HfSn3Se3S5 (Cm, monoclinic) by DFT (LDA) (remark: doubtful: it includes the strain energy of another functional's geometry) → energy of mixing from Sn4Se3S5 and Hf4Se3S5 in the Cm structure 40.78 meV/atom